Simulation summary

[DFT (PBEsol)] rhombohedral CdY4Zn2Al (space group R-3m): elastic stiffness coefficient c33 = 138.9 GPa, elastic stiffness coefficient c44 = 31.49 GPa, ν_VRH = 0.270, longitudinal sound velocity vl (polycrystalline) = 4.488 km/s, transverse wave speed cT in a polycrystalline solid = 2.521 km/s, Debye characteristic temperature from elastic data = 293.7 K
[DFT-LDA] rhombohedral ZrSn2Te6 (space group R-3): elastic stiffness coefficient c33 = 47.60 GPa, elastic stiffness coefficient c44 = 5.26 GPa, ν_VRH = 0.402
[DFT (PBEsol)] hexagonal Ti4InSnC2 (space group P-6m2): elastic stiffness coefficient c33 = 271.0 GPa, elastic stiffness coefficient c44 = 100.7 GPa, ν_VRH = 0.207, longitudinal sound velocity vl (polycrystalline) = 6.664 km/s, transverse wave speed cT in a polycrystalline solid = 4.052 km/s, Debye characteristic temperature from elastic data = 545.2 K
[HSE06 hybrid DFT] rhombohedral Ta4Nb (space group R-3m): elastic stiffness coefficient c33 = 281.7 GPa, elastic stiffness coefficient c44 = 61.25 GPa, ν_VRH = 0.360, longitudinal sound velocity vl (polycrystalline) = 4.329 km/s, transverse wave speed cT in a polycrystalline solid = 2.022 km/s, Debye characteristic temperature from elastic data = 258.5 K
[HSE06 hybrid DFT] hexagonal Y3Cu2PdIn3 (space group P-62m): elastic stiffness coefficient c33 = 92.45 GPa, elastic stiffness coefficient c44 = 64.15 GPa, highest zone-center phonon frequency of the computed cell = 171.4 cm-1, ν_VRH = 0.293, longitudinal sound velocity vl (polycrystalline) = 4.313 km/s, transverse wave speed cT in a polycrystalline solid = 2.332 km/s
[DFT (PBEsol)] trigonal RaPbWO6 (space group P312): elastic stiffness coefficient c33 = 74.20 GPa, elastic stiffness coefficient c44 = 26.02 GPa, ν_VRH = 0.342, longitudinal sound velocity vl (polycrystalline) = 3.764 km/s, transverse wave speed cT in a polycrystalline solid = 1.843 km/s, Debye characteristic temperature from elastic data = 240.1 K
[DFT (PBEsol)] tetragonal Ni6SnAs (space group P4/mmm): elastic stiffness coefficient c33 = 288.0 GPa, elastic stiffness coefficient c44 = 93.75 GPa, ν_VRH = 0.326, longitudinal sound velocity vl (polycrystalline) = 5.634 km/s, transverse wave speed cT in a polycrystalline solid = 2.860 km/s, Debye characteristic temperature from elastic data = 419.9 K
[DFT (PBEsol)] tetragonal W2IrNiCu2Al2 (space group P-4m2): elastic stiffness coefficient c33 = 244.1 GPa, elastic stiffness coefficient c44 = 104.5 GPa, ν_VRH = 0.402, longitudinal sound velocity vl (polycrystalline) = 4.803 km/s, transverse wave speed cT in a polycrystalline solid = 1.941 km/s, Debye characteristic temperature from elastic data = 275.7 K
[optB88-vdW] tetragonal Tl3Cd2Cl7 (space group I4/mmm): elastic stiffness coefficient c33 = 49.06 GPa, elastic stiffness coefficient c44 = 3.96 GPa, ν_VRH = 0.365, longitudinal sound velocity vl (polycrystalline) = 2.800 km/s, transverse wave speed cT in a polycrystalline solid = 1.292 km/s, Debye characteristic temperature from elastic data = 139.6 K
[DFT (PBEsol)] rhombohedral Ca2CdWO6 (space group R3): elastic stiffness coefficient c33 = 138.1 GPa, elastic stiffness coefficient c44 = 39.43 GPa, ν_VRH = 0.335, longitudinal sound velocity vl (polycrystalline) = 5.403 km/s, transverse wave speed cT in a polycrystalline solid = 2.691 km/s, Debye characteristic temperature from elastic data = 382.3 K
[DFT (PBEsol)] tetragonal Zn3TiRh4 (space group P4/mmm): elastic stiffness coefficient c33 = 287.3 GPa, elastic stiffness coefficient c44 = 109.6 GPa, ν_VRH = 0.318, longitudinal sound velocity vl (polycrystalline) = 5.643 km/s, transverse wave speed cT in a polycrystalline solid = 2.918 km/s, Debye characteristic temperature from elastic data = 410.0 K
[DFT (PBEsol)] hexagonal Zr3Ti3Ga2P (space group P-62m): elastic stiffness coefficient c33 = 209.4 GPa, elastic stiffness coefficient c44 = 95.16 GPa, ν_VRH = 0.248, longitudinal sound velocity vl (polycrystalline) = 6.301 km/s, transverse wave speed cT in a polycrystalline solid = 3.647 km/s, Debye characteristic temperature from elastic data = 465.5 K